Calculations on sphalerite-type AlN with Dy occupying 4.17% of the cation sublattice (relaxed lattice parameters and positions (zero stress), one Al46Dy2N48 SQS, no configurational averaging) with r2SCAN+rVV10 yield a V/N_cation of 21.33 Å^3.